DFT results

When an O vacancy with added 2 H near the interface of amorphous HfO2 on amorphous In2O3 (6.5 Å into the amorphous In2O3 from interface 1) is calculated with r²SCAN (remark: one site in one model; a lower structure may be missing; the passivant doesn't stay bonded at the defect; a nearby site is lower; a lower state of another sort isn't counted; includes a wider rearrangement of the stack; an unsure charge correction; not checked against measurements), the H binding energy, positive when bound, referenced to 2 separate H_i 4.9 Å into a-In₂O₃, E_F at the VBM of a-In₂O₃ is 0.00 eV, the binding energy of 2 H atoms relative to separate interstitials 4.9 Å into amorphous In₂O₃ (positive if bound), Fermi level in the middle of the amorphous In₂O₃ band gap is 0.00 eV and the dissociation energy into 2 separate interstitial H atoms 4.9 Å into amorphous In₂O₃ (positive if bound), Fermi level at the conduction band minimum of amorphous In₂O₃ is 0.00 eV.